Computed values

According to PBEsol, a neutral Sn self-interstitial (Sn(i)) in calcium stannate (CaSnO3) (No. 14) (40-atom supercell) has a maximum host-atom displacement of 1.389 Å. According to EV93, Cu2CrGaO4 (copper chromium gallium oxide) (No. 12) has a maximum spin magnetic moment on a single atom of 2.797 Bohr magnetons.